Computed values

When Au at the fcc Cu Σ5 (310)[001] symmetric tilt GB (A = 0.81 nm² per solute) is calculated with RPBE (remark: only its sign in r2SCAN was checked against measurements), the change in Griffith work of interfacial separation per solute atom (Rice-Wang, negative if embrittling), solute kept at the site where cleavage finds it is 0.04 eV. When Al at the Ta-terminated Cu(111)/B1-TaN(111) coincidence interface (1 solute per 0.72 nm², 13:9 surface unit cell match, twist angle 13.9°, TaN strain -2.3% and -2.3%) is calculated with r2SCAN (remark: this method missed its lab check; an idealized interface, with no sites tried inside the TaN; the partner has distorted; the conductor would break within itself first), the ΔW_sep per solute atom (Rice-Wang), solute on the Cu fracture surface, negative for embrittlement is 0.02 eV and the W_sep(segregated) − W_sep(clean), solute on the Cu free surface is 0.00 J/m². When the S_Si substitutional defect at the coincidence interface formed by the Si-terminated (111) surfaces of CoSi2 and zinc-blende SiC (1 solute per 1.10 nm², 9:13 surface unit cell match, twist angle 13.9°, SiC strain 1.5% and 1.5%) is calculated with RPBE (remark: the same calculation in r2SCAN missed its lab check; an idealized interface, with no sites tried inside the SiC), the Rice-Wang strengthening energy per solute atom (positive = strengthening, negative = embrittling), solute remaining on the CoSi2 surface is -0.84 eV. When TiSi2 (Strukturbericht C54), (113) twin boundary, Cl on Si site (one solute per 0.72 nm² of boundary, lattice parameters ordered a < b < c) is calculated with r2SCAN (remark: not checked against measurements; the fracture surfaces are metastable), the free-surface minus interface segregation energy per solute atom (Rice-Wang, negative = embrittling), with the most stable site on either fracture surface is -3.02 eV, the change in work of separation per area, solute in the most favourable surface site on either side of the fracture is -0.68 J/m² and the surface segregation energy from a substitutional site in bulk TiSi2, solute at its most stable site on either fracture surface (negative if bound) is -3.96 eV. We ran RPBE on Mn substituting for Ni at the Σ3 (112)[1-10] symmetric tilt grain boundary in NiAl with the CsCl structure (A = 0.80 nm² per solute) (remark: not checked against measurements) and found that its free-surface minus interface segregation energy per solute atom (Rice-Wang, negative = embrittling), with the most stable site on either fracture surface is -0.04 eV. When substitutional P on the W sublattice at the (211) twin boundary in C11b WSi2 (A = 0.85 nm² per solute) is calculated with PBEsol (remark: not checked against measurements), the free-surface minus interface segregation energy per solute atom (Rice-Wang, negative = embrittling), with the most stable site on either fracture surface is -2.48 eV. We ran r2SCAN on P at the (10-11)[1-210] symmetric tilt grain boundary of hcp Ru (A = 0.66 nm² per solute) (remark: only its sign was checked against measurements) and found that its change in Griffith work of interfacial separation per solute atom (Rice-Wang, negative if embrittling), solute kept at the site where cleavage finds it is -1.26 eV and its change in ideal work of separation per area, solute remaining where cleavage leaves it is -0.31 J/m². We ran r2SCAN on Th at the coincidence interface of Ir(111) with Si-terminated 3C-SiC(111) (one solute atom per 0.77 nm², matched at 4:3 surface cells, rotated by 30°, SiC strained by 1.9% and 1.9%) (remark: this method missed its lab check; an idealized interface, with no sites tried inside the SiC; the conductor would break within itself first) and found that its ΔW_sep per solute atom (Rice-Wang), solute on the Ir fracture surface, negative for embrittlement is -2.61 eV and its W_sep(segregated) − W_sep(clean), solute on the Ir free surface is -0.54 J/m². When interstitial C at the (211) twin boundary in θ-CuAl2 (A = 0.74 nm² per solute) is calculated with r2SCAN (remark: not checked against measurements), the free-surface minus interface segregation energy per solute atom (Rice-Wang, negative = embrittling), with the most stable site on either fracture surface is -0.18 eV, the change in work of separation per area, solute in the most favourable surface site on either side of the fracture is -0.04 J/m² and the free-surface segregation energy ΔE_seg^FS in CuAl2, relative to the solute on an interstitial bulk site, for the most stable site on either fracture surface (negative = segregation favored) is -0.38 eV. We ran PBEsol on a solute N atom at the coincidence boundary between the (0001) faces of Ru and Ti (area per solute 1.01 nm², surface cell ratio 16:13, relative rotation 13.9°, residual Ti strain 2.2% / 2.2%) (remark: the same calculation in r2SCAN missed its lab check; an idealized interface, with no sites tried inside the Ti; the conductor would break within itself first) and found that its ΔW_sep per solute atom (Rice-Wang), solute on the Ti fracture surface, negative for embrittlement is -1.22 eV. We ran PBEsol on manganese at the Σ9 (114)[1-10] symmetric tilt grain boundary in bcc molybdenum (A = 0.84 nm² per solute) (remark: only its sign in r2SCAN was checked against measurements) and found that its change in Griffith work of interfacial separation per solute atom (Rice-Wang, negative if embrittling), solute kept at the site where cleavage finds it is 0.49 eV. We ran r2SCAN on interstitial C at the coincidence interface of tetragonal MoSi2(110) with TiN(001) (1 solute per 1.06 nm², 6:12 surface unit cell match, twist angle 1.7°, TiN strain 2.7% and -3.8%) (remark: this method missed its lab check; an idealized interface, with no sites tried inside the TiN) and found that its Rice-Wang strengthening energy per solute atom (positive = strengthening, negative = embrittling), solute remaining on the MoSi2 surface is -0.66 eV and its segregation-induced change in W_sep per unit area (solute staying on the MoSi2 fracture surface) is -0.10 J/m². When interstitial N at the coincidence interface of tetragonal WSi2(110) with Si-terminated 3C-SiC(111) (one solute atom per 0.71 nm², matched at 4:9 surface cells, rotated by 0.2°, SiC strained by -1.7% and -2.5%) is calculated with RPBE (remark: the same calculation in r2SCAN missed its lab check; an idealized interface, with no sites tried inside the SiC; includes a transfer of charge that parted faces wouldn't have), the Rice-Wang strengthening energy per solute atom (positive = strengthening, negative = embrittling), solute remaining on the SiC surface is -0.90 eV. We ran RPBE on Cl at the fcc Rh Σ9 (114)[1-10] symmetric tilt GB (A = 1.23 nm² per solute) (remark: only its sign in r2SCAN was checked against measurements; the fracture surfaces are metastable) and found that its change in Griffith work of interfacial separation per solute atom (Rice-Wang, negative if embrittling), solute kept at the site where cleavage finds it is -3.12 eV. We ran PBEsol on W at the Ru(0001)/TiN(111) coincidence interface with N-terminated TiN (1 solute per 1.01 nm², 16:13 surface unit cell match, twist angle 13.9°, TiN strain 0.3% and 0.3%) (remark: the same calculation in r2SCAN missed its lab check; an idealized interface, with no sites tried inside the TiN) and found that its ΔW_sep per solute atom (Rice-Wang), solute on the Ru fracture surface, negative for embrittlement is 0.68 eV. When interstitial N at the Σ3 (112)[1-10] symmetric tilt grain boundary in CsCl-type IrAl (one solute atom per 0.88 nm²) is calculated with RPBE (remark: not checked against measurements), the free-surface minus interface segregation energy per solute atom (Rice-Wang, negative = embrittling), with the most stable site on either fracture surface is -1.14 eV.